Compound & Symmetry & System & Method & Remark & Result & experimental value \\
\hline
Al2Cs2P2S & C2/m & under biaxial strain of +1% in the (001) plane & HSE06 & - & longest center-to-vertex distance in the Cs coordination polyhedron 3.379 Å; out-of-plane strain normal to (001) -0.659 % & - \\
O & Cmcm & at 1.5 GPa & r2SCAN+D3(BJ) & - & lowest Γ-point phonon frequency excluding acoustic modes (imaginary reported as negative) 117.5 cm⁻¹ & - \\
AgCaSb & F-43m & - & PBEsol & - & aggregate compressional wave velocity VP 4.013 km/s; speed of sound (shear waves, polycrystal) 2.198 km/s; θD^el 248.6 K & - \\
BaMgPd2Cd2 & P-3m1 & on the lattice of BaMgPd2Zn2 & rSCAN & - & DOS within ~0.2 eV of EF 0.371 states/eV per atom & - \\
Zr2Co2Ag & Immm & +1.5% biaxial strain in the (001) plane & EAM (force field) & doubtful: it relaxed to a cell whose proportions differ from the given one's by over 8%; without LO-TO splitting & top zone-centre optical mode 296 cm⁻¹ & - \\
Ge3Si7 & Imm2 & uniaxial strain ∥ [010]: +1%, transverse dimensions constant & optB88-vdW & - & calculated electronic band gap 0.48 eV & Si0.70Ge0.30 (alloy, amorphous): optical gap 1.5 eV (film, hydrogenated amorphous alloy) \\
InSc2YN4 & P4/mmm & under biaxial strain of +1% in the (001) plane & PBEsol & without LO-TO splitting & top zone-centre optical mode 531 cm⁻¹ & - \\
GaZr2Sb3 & P-4m2 & - & HSE06 & - & bulk modulus B 100 GPa & - \\